First-principles data

[GGA-PBE] Si7C [#215], +1% uniaxial strain along [001]: near-Fermi-level density of states (DOS, window half-width ≈ 0.2 eV) = 0.048 states/eV per atom, energy relative to the unstrained structure = 0.760 meV/atom, σ_uniaxial (tensile > 0) = 1.435 GPa
[r²SCAN] RuWCN [P-6m2], at 12 GPa: near-Fermi-level density of states (DOS, window half-width ≈ 0.2 eV) = 0.613 states/eV per atom
[DFT-LDA] NbAlN2 [#164], -2.4% biaxial strain in the (0001) plane: near-Fermi-level density of states (DOS, window half-width ≈ 0.2 eV) = 0.219 states/eV per atom, energy relative to the unstrained structure = 24.46 meV/atom, mean in-plane stress σ∥ (positive = tensile) = -18.10 GPa
[LAK] MoAg [#65], +2.4% biaxial strain in the (010) plane, other dimensions held: near-Fermi-level density of states (DOS, window half-width ≈ 0.2 eV) = 0.768 states/eV per atom, average Fermi velocity = 5.247 10⁵ m/s